DFT results

interstitial N at the coincidence interface of B20 CoSi(001) with two sheets of graphene, one solute atom per 0.77 nm², matched at 4:15 surface cells, rotated by 15°, graphene strained by 0.8% and -3% by r2SCAN+rVV10 (remark: not checked against measurements; an idealized interface, with no sites tried inside the graphene; r2SCAN probably overstates its magnetism; may not be fully relaxed; the host has moments that may be an artifact; the interface was relaxed in a higher electronic state) => interstitial-solute segregation energy to the CoSi fracture surface from bulk CoSi (negative for favorable segregation) -3.15 eV